Computed values

Zn₉Al₂Ga [P1̄] | vdW-DF3-opt1 | computed band gap: 0.00 eV
ZnHfO3 [R3c] | HSE06 hybrid DFT | computed band gap: 5.42 eV